Simulation summary

With r2SCAN, we obtain for LiZnTlSb2 (space group Fmm2) a magnetic moment of 0.00 μB per atom.
With r2SCAN+U, we obtain for BaSrVO4 (space group Cmcm) a magnetic moment of 0.00 μB per atom.
With r2SCAN+U+rVV10, we obtain for MnMoTeBr3 (space group Pm, #6) a magnetic moment of 0.00 μB per atom.
With r2SCAN, we obtain for Th2(CN2)N2 (space group P-3m1, #164) a magnetic moment of 0.00 μB per atom.
With vdW-DF3-opt2, we obtain for RbNaO (space group R-3m, #166) a magnetic moment of 0.00 μB per atom.
Calculations on sulfurous dichloride (space group P2_1/c, #14) with r2SCAN+D4 yield a magnetic moment of 0.00 μB per atom.
Calculations on LiBiNi2O6 (space group R3) with r2SCAN yield a magnetic moment of 0.00 μB per atom.
With r2SCAN+rVV10, we obtain for Bi2FeTe4 (space group R-3m, #166) a magnetic moment of 0.00 μB per atom.
Calculations on GdRhH3 (space group Pm-3m, #221) with r2SCAN yield a magnetic moment of 1.50 μB per atom.
Calculations on KCr3SiO8 (space group Cm, #8) with PBEsol (remark: the magnetic order is undecided) yield a magnetic moment of 0.54 μB per atom.
Calculations on PbGe7Te8 (space group R3m, #160) with r2SCAN+rVV10 yield a magnetic moment of 0.00 μB per atom.
Calculations on Rb2LiAsS4 (space group I-42m, #121) with r2SCAN+rVV10 yield a magnetic moment of 0.00 μB per atom.
With r2SCAN, we obtain for Mn2ScO5 (space group Cmcm, #63) a magnetic moment of 0.00 μB per atom.
With r2SCAN, we obtain for BaCa3Si2O8 (space group P-3, #147) a magnetic moment of 0.00 μB per atom.
With r2SCAN, we obtain for RbBaAuC4 (space group R3m, #160) a magnetic moment of 0.00 μB per atom.
Calculations on YNi4Sn (space group F-43m, #216) with r2SCAN yield a magnetic moment of 0.00 μB per atom.
Calculations on BaAu2SnTe4 (space group I222, #23) with r2SCAN+rVV10 yield a magnetic moment of 0.00 μB per atom.
With PBEsol, we obtain for tribarium diarsenate (space group R-3m, #166) a magnetic moment of 0.00 μB per atom.
With r2SCAN+rVV10, we obtain for ThGeBi (space group I4/mmm, #139) a magnetic moment of 0.00 μB per atom.
With r2SCAN+D4, we obtain for oxygen (space group Fmmm, #69) a magnetic moment of 0.00 μB per atom.
With r2SCAN, we obtain for ScNi4Pb (space group F-43m, #216) a magnetic moment of 0.00 μB per atom.
With r2SCAN, we obtain for Mo3C2 (space group P63/mmc) a magnetic moment of 0.00 μB per atom.
With PBEsol, we obtain for ReO2 (space group Pbcn) a magnetic moment of 0.00 μB per atom.
With r2SCAN, we obtain for MnFeCo (space group P4/nmm, #129) (remark: the magnetic order is undecided) a magnetic moment of 0.00 μB per atom.